monoclinic HfO₂, space group P21/c, clamped to the polar phase's (111) plane at -1% biaxial strain, in its own lowest orientation by r²SCAN+rVV10 (remark: the monoclinic phase is strongly distorted) -> mean Born effective charge of Hf 5.18 e, mean Born effective charge of O -2.59 e